Simulation summary

| compound | space group | functional | enthalpy of formation [eV per atom] |
|---|---|---|---|
| orthorhombic ZrOsSi | Pnma | r²SCAN | -0.91 |
| RhPt12Zn3 | P4/mmm | r²SCAN | -0.29 |
| monoclinic Y$_{5}$BiSe$_{4}$ | C2/m | r2SCAN+rVV10 | -1.84 |
| rhombohedral LaNi$_{2}$RuGa$_{4}$ | R$\bar{3}$m | r²SCAN | -0.49 |
| orthorhombic CsY$_{2}$Ag$_{3}$S$_{5}$ | Cmcm | r²SCAN | -1.42 |
| monoclinic K$_{3}$DySc$_{2}$Te$_{6}$ | C2/m | r2SCAN+rVV10 | -1.54 |
| cubic LaCuAuIn | F$\bar{4}$3m | r²SCAN | -0.51 |
| Sr2RhPdBi4 | Amm2 | r2SCAN+rVV10 | -0.60 |
| monoclinic La$_{8}$RhGa$_{2}$ | C2/m | r²SCAN | -0.41 |
| orthorhombic LiH$_{6}$I | Immm | r2SCAN+rVV10 | -0.28 |
| tetragonal Sc$_{2}$Mg$_{2}$Pd | I4/mmm | r²SCAN | -0.39 |
| tetragonal KTl$_{2}$TaSe$_{4}$ | I$\bar{4}$2m | r2SCAN+rVV10 | -0.89 |
| Au6GaGe2 | C2/m | r²SCAN | 0.05 |
| CaLaPd2Cu2 | P-3m1 | r²SCAN | -0.49 |
| tetragonal HfAgAu | I4mm | r²SCAN | -0.31 |
| hexagonal TbAuGe | P6$_{3}$mc | r²SCAN | -0.94 |
| triclinic C$_{13}$H$_{9}$Cl$_{2}$N$_{5}$ | P$\bar{1}$ | r2SCAN+rVV10 | 0.04 |
| triclinic C$_{17}$H$_{16}$BrClN$_{2}$Pt | P$\bar{1}$ | r2SCAN+rVV10 | -0.03 |
| tetragonal VMn$_{3}$Ni$_{12}$ | P4/mmm | r²SCAN | -0.20 |
| cubic BaPdZn | P2$_{1}$3 | r²SCAN | -0.51 |
| cubic AgTi$_{4}$Te$_{8}$ | F$\bar{4}$3m | r2SCAN+rVV10 | -0.70 |
| tetragonal NaTlPo | P4/nmm | r2SCAN+rVV10 | -0.56 |
| orthorhombic NbCo$_{6}$Ga$_{5}$ | Cmmm | r²SCAN | -0.21 |
| LiScNiGe | F-43m | r²SCAN | -0.65 |
| orthorhombic ZrCoCu | Cmcm | r²SCAN | -0.16 |
| triclinic RbFeP$_{3}$O$_{9}$ | P1 | r2SCAN+U | -2.39 |
| CmBS3 | Pna21 | r²SCAN | -1.38 |
| TmCo4B4 | P4_2/nmc | r²SCAN | -0.46 |
| Na4Co3PaO8 | C2/m | r2SCAN+U | -2.04 |
| henmilite (Ca2Cu[B(OH)4]2(OH)4) | P-1 | r2SCAN+U | -1.72 |
| Cs4TlI5 | I4 | r2SCAN+rVV10 | -1.54 |
| tetragonal Ba$_{2}$AuGa$_{7}$ | P$\bar{4}$m2 | r²SCAN | -0.53 |